Relaxed structures from a DFT study of the gas-phase oxidative addition Ru(CH2CHCHCH2)(CO)2 + CH3CH2I → Ru(CH2CHCHCH2)(C2H5)I(CO)2

They can include metastable forms and fragments. Learned potentials proposed many of the starting structures.

A free molecule (8 C, 11 H, 1 I, 2 O and 1 Ru atoms, singlet), relaxed in ωB97X-D3(BJ):
23
pbc="F F F"
Ru 0.471 -0.518 0.233
C -1.203 0.378 -0.762
H -0.862 0.655 -1.776
H -1.466 1.331 -0.27
C -2.472 -0.467 -0.885
H -3.248 0.054 -1.474
H -2.285 -1.432 -1.385
H -2.915 -0.692 0.098
C 0.2 1.139 1.919
H -0.72 1.595 1.552
H 0.219 0.808 2.961
C 1.389 1.232 1.228
H 2.328 0.933 1.702
C 1.359 1.456 -0.22
H 0.616 2.134 -0.647
C 2.127 0.646 -1.029
H 2.001 0.699 -2.114
H 2.992 0.102 -0.642
C -0.656 -1.581 1.319
O -1.329 -2.203 1.995
C 0.458 -1.791 -1.164
O 0.467 -2.544 -2.018
I 2.53 -1.936 1.378

The reactants' complex (8 C, 11 H, 1 I, 2 O and 1 Ru atoms, singlet), relaxed in ωB97X-D3(BJ):
23
pbc="F F F"
Ru -0.342 0.115 -1.059
C 0.262 -1.748 -1.865
H -0.55 -2.238 -2.413
H 1.227 -1.826 -2.377
C 0.283 -1.855 -0.419
H 1.195 -2.046 0.154
C -0.927 -1.543 0.241
H -0.931 -1.435 1.331
C -2.057 -1.154 -0.554
H -2.922 -0.756 -0.012
H -2.322 -1.747 -1.434
C -1.133 0.867 -2.611
O -1.609 1.213 -3.594
C 1.368 0.896 -1.269
O 2.411 1.365 -1.383
C 1.095 0.821 2.514
H 1.316 0.124 1.691
H 0.329 0.366 3.159
H 2.014 0.956 3.108
C 0.638 2.161 1.971
H 1.396 2.635 1.334
H 0.342 2.864 2.76
I -1.082 1.966 0.728
